Simulation summary

Crystal & Symmetry & System & Theory & Surface energy σ [J/m²] \\
\hline
Hf3Rh4 & R-3 & (4-3-11) facet & r2SCAN & 2.07 \\
Hg3Mg8Se12Zn & P1 & (2 3 -1) facet & r2SCAN & 0.43 \\
Hf2LiNa3S6 & C2/m & (0 0 1) facet & r2SCAN & 0.50 \\
Cr2GaMn3 & P4/mmm & (1 1 0) facet & r2SCAN & 1.30 \\
CO2 & R-3c & (01-12) facet & r2SCAN & 0.05 \\
K2BrCl & R-3m & (10-14) surface & r2SCAN & 0.14 \\
elpasolite F6NaRb2Y & - & (1 0 0) facet & r2SCAN & 0.40 \\
Co4Fe3Ge2 & P-3m1 & (10-10) facet & RPBE & 1.71 \\
Cr2Na2O7 & P-1 & (0 1 0) facet, spin-paired calculation & r2SCAN & 0.22 \\
AsCa2I & R-3m & (10-14) facet & r²SCAN+rVV10 & 0.53 \\
CaBe2Ge2-type As2LaNi2 & - & (1 0 1) facet, spin-paired calculation & r2SCAN & 1.11 \\
GaZnZr6 & Pm-3 & (2 1 0) facet & r2SCAN & 1.84 \\
O4VW & Pbcn & (1 1 0) facet & r2SCAN & 1.63 \\
Ba2O5Sc2 & Pbam & (1 0 0) facet & r2SCAN & 0.94 \\
InO6SbZn2 & R3 & (10-14) facet & r2SCAN & 1.41 \\
CuAu-ordered Ga2SbAs & P-4m2 & (210) surface & r²SCAN+rVV10 & 0.82 \\
HgMgTe2 & R3m & (11-20) facet & r2SCAN & 0.26 \\
GeSb2Se4 & R3m & (0001) facet & r²SCAN+D4 & 0.15 \\
Sr5La6Nb4O24 & C2/c & (021) surface & r2SCAN & 1.04 \\
Ag3Au3In & P63/m & (10-10) surface & r2SCAN & 0.86 \\
Ag3Hf5N & P6_3/mcm & (10-10) facet & r2SCAN & 1.82 \\
beta-GeS2 & P21/c & (001) surface & r²SCAN+rVV10 & 0.10 \\
CuNi6Zr2 & C2/m & (1 0 0) facet, spin-paired calculation & r2SCAN & 2.30 \\
NiAs-type TeZr & - & (10-12) facet & r²SCAN+rVV10 & 1.01 \\
Ni2Ge3O8 & C2/m & (100) surface & r2SCAN & 0.64 \\
BRh3 & Pnma & (0 2 1) facet & r2SCAN & 2.30 \\
As2Li8Se & Immm & (0 1 3) facet & r²SCAN+rVV10 & 0.53 \\
B2Ba3O12Ti3 & P-62m & (0001) facet & r2SCAN & 0.93 \\
orthorhombic O3PbSr & - & (0 1 0) facet & r2SCAN & 1.00 \\
AgGaMg2S4 & I-42m & (1 1 2) facet & r2SCAN & 0.75 \\
Al5C3N & P63/mmc & (0001) surface & r2SCAN & 1.00 \\
Nb3S5 & P1 & (1 0 -1) facet & r2SCAN & 0.65 \\